Computed values

We ran r2SCAN on Ba4Nb2O9 [P-62m] and found that its V/N is 17 Å^3/atom.
We ran r2SCAN on a (210)-oriented tetragonal Pd1 Se1 surface [P4_2/mbc, No. 135] and found that its surface energy γ is 0.7 J m⁻².
When Sr5Ge2N6 [C2/c] is calculated with r2SCAN, the net spin moment is 0.0 μ_B/atom.
We ran r2SCAN+rVV10 on Cu2ZnSiTeSe3 [P1] and found that its G is 30 GPa and its Young's modulus E is 80 GPa.
We ran r2SCAN on monoclinic O6 Ti1 Zr2 [P2_1/c, No. 14] and found that its V/N is 12 Å^3/atom.
We ran HSE06 on monoclinic C6 Cl2 N4 S2 [P2_1/c, No. 14] and found that its calculated bandgap is 1.7 eV.
When Sc3C4 [P4/mnc] is calculated with r2SCAN, the elongation of the crystal's equilibrium form is 1.23, the flatness of the minimum-surface-energy crystal shape is 1, the percentage area of the main crystallographic form in the equilibrium habit is 47 %, the mean specific surface energy of the Wulff polyhedron is 1.62 J m⁻², the ΔE_f (5 nm particle) is -0.395 eV/atom and the sphericity of the equilibrium crystal shape is 0.92.
When orthorhombic Sc5 Si6 [Cmmm, No. 65] is calculated with r2SCAN, the E_form is -0.8 eV/atom.
When orthorhombic Ba1 Cu1 Se3 Y1 [Cmcm, No. 63] is calculated with r2SCAN+rVV10, the net spin moment is 0.0 μ_B/atom.
We ran r2SCAN+rVV10 on (NH4)2TiCl6 [Fm-3m] and found that its V/N is 14 Å^3/atom.
We ran an optimally tuned hybrid (PBE-based) on Cu3GeP7 [P21/m] and found that its tuned amount of Fock exchange in the short range is 17.1 % and its Wannier spread Ω of the orbital used for tuning is 2.57 Å².
When orthorhombic Cu1 Ge1 Hf1 [Pnma, No. 62] is calculated with r2SCAN, the G is 78 GPa and the Young's modulus E is 199 GPa.